First-principles data

perovskite (SrZrO3)_8 containing 1 substitutional Ce at Zr positions, fully relaxed, P-1, pseudocubic setting, a ≤ b ≤ c
functional: PBEsol on r2SCAN+rVV10 geometries
remark: this method missed its lab check
clamped-ion permittivity ε∞,a: 4.73
electronic dielectric constant ε∞ along b: 4.77
ε∞ along c: 4.77

a-SnO2:H_i, structure 3, 156 atoms per cell
functional: HISS
remark: a learned potential made the glass; not checked against measurements
energy below the CB edge at which the formation energies of the most stable +1 site and the most stable -1 site cross (hydride only for charge -1): -1.12 eV
energy separation EC − ET for the +1/-1 transition between the lowest-energy sites of the two charge states: -0.81 eV

clean (111) surface of aluminum, band of the symmetric C-H stretch of CH3 bonded to Si (3 modes per cell) at the reacting site after the step SiMe3(NMe2) → SiMe3* + NMe2*, in-plane cell area of 1.1 nm²
functional: PBEsol
remark: such values missed their lab check in r2SCAN+rVV10; the product may have lower forms
harmonic vibrational frequency (intensity-weighted average): 2930 cm-1

cubic Y2O3 in Ia-3, #206, Si_Y-Si_Y associate, charge +1, spin 1/2, on the Y site with 6 O at a mean 2.28 Å and the Y site with 6 O at a mean 2.28 Å, about C1 symmetry, nucleus: Si with 4 O at 1.66 to 1.69 Å, part of the defect, 3.78 Å from the atom with the most spin
functional: HSE06
remark: this charge is never the stable one; the isotropic part lacks core polarization
²⁹Si principal hyperfine coupling constant (smallest in magnitude): -22.4 MHz
²⁹Si A-tensor principal component of second-largest magnitude: -22.5 MHz
largest-magnitude principal component of A(²⁹Si): -24.7 MHz

La2Si2O7 glass, one triplet O2 molecule, at one cell's bottleneck, in a ring of 3 La, 2 Si and 5 O atoms, centred 1.63 Å from the nearest atom of the undisturbed glass, closest contact O to O 2.34 Å
functional: rev-vdW-DF2 on r2SCAN+rVV10 geometries
remark: not checked against measurements; a learned potential made the glass; bonds of the glass change; the search can miss sites where the gas takes an electron or reacts; one of the path's saddles is unconfirmed, so the barrier may be too low; a lower path may be missing
permeation energy barrier ΔE_perm (top of the easiest pathway through the glass, with the free gas as zero): 2.03 eV
diffusion barrier (highest point on the lowest-barrier path through the glass, relative to the lowest-energy site): 1.57 eV

HCl-assisted H2O2 oxidation of the Si–H bond in Si(SiH3)(OH)2-H in water (Si cluster model), 3 extra explicit H2O, preassociated etchant at 1 mol/L, multistep oxidation
functional: DLPNO-CCSD(T)/CBS//B3LYP-D4 plus ωB97M-V/SMD solvation
remark: this method missed its lab check; the change with temperature is unreliable
log10 of the per-bond transition state theory rate in s⁻¹ at 80 °C with 1 M preformed etchant complex: -4.1

amorphous SiO2 with a monoclinic HfO2(001) overlayer, O atom (bonded to 1 Si at 1.59 Å and 1 Hf at 1.96 Å with an angle of 154°; 3.2 Å from the defect's centre; 1.5 Å into the amorphous SiO2 from the interface) at an O vacancy with added 2 H (charge 0; 1.2 Å into the monoclinic HfO2 from the interface) in a stack
functional: HSE06 ΔSCF
remark: atoms' shifts narrowly missed their lab check; one small model of the interface; includes this model's interface dipole
ΔBE of O 1s (reference: mean line inside monoclinic HfO2, defect absent): 0.04 eV

amorphous In-Ga oxide (In:Ga = 1:5), O atom (bonded to 1 In and 2 Ga; 3.91 Å from the defect) at interstitial H (charge +1; as a hydroxyl; nearest metals Ga at 2.4 Å, Ga at 2.6 Å, Ga at 2.7 Å, In at 2.8 Å and In at 2.9 Å)
functional: HSE06 on r2SCAN geometries
remark: such values missed their lab check; a learned potential made the glass
oxygen-17 quadrupolar coupling C_Q: 4.09 MHz